crystal & space group & system & functional & result \\
\hline
Na4CuSc2In3ZrS12 (001) surface & C2/m, No. 12 & slab: large & the study of adsorption in HSE06+D4 (starting from r2SCAN+rVV10's structures) & H2O adsorption energy (HSE06+D4) -0.64 eV \\
ordered Zr0.25Ti0.75O2 (110) surface & C2/c, No. 15 & - & the study of adsorption in HSE06+D4 (starting from r2SCAN's structures) & H2O adsorption energy (HSE06+D4) -0.87 eV; NH3 adsorption energy (HSE06+D4) -1.17 eV; HSE06+D4 adsorption energy difference (H2O minus NH3) 0.30 eV \\